r²SCAN with a full core hole predicts that an O atom (neighbours In at 2.09 Å (which has 5 O), In at 2.13 Å (6 O), In at 2.22 Å (6 O), In at 2.23 Å (6 O)) in amorphous In-Zn oxide (In:Zn = 2:1) (defect-free, quenched sample 2, 1 eV broadening, energy scale calibrated to ZnO's measured peak) (remark: not checked against measurements; a learned potential made the glass) has an O K-edge absorption cross section at the 1st of 2 peaks of 1.35 Mb and an O K-edge absorption cross section at the 2nd of 2 peaks of 0.82 Mb.
optB88-vdW//rev-vdW-DF2 gives SiH$_2$Cl$_2$(ads) → SiH$_2$Cl(ads) + Cl(ads) on CoSi$_2$(110) with mixed Co/Si termination (remark: not checked against measurements) a reaction energy for separately adsorbed reactants and products of -0.80 eV.